Computed values

At the r2SCAN+rVV10 level, Sc₂CuAlO₅ in P3m1, #156 shows a calculated E_gap of 0.3 eV. According to r2SCAN+D3(BJ), C₂₈H₃₀O₂S₂ in P1̄, #2 (at 2 GPa) (remark: doubtful: the cell isn't fully relaxed) has a calculated minimum vertical band gap of 0.766 eV. At the CAM-B3LYP level, SrB₂PbO₆ in R3̄, #148 shows a calculated E_gap of 6.7 eV. At the r2SCAN level, Nb8Re in I4/mmm shows a length of lattice vector a of 9.858 angstrom, a lattice constant c of 3.251 angstrom, a density of 9.771 g cm⁻³, an avg. NN distance r_NN of 2.804 angstrom, a shortest Nb–neighbor distance in the first coordination shell of 2.782 angstrom and a longest Nb bond length in the first coordination shell of 3.333 angstrom.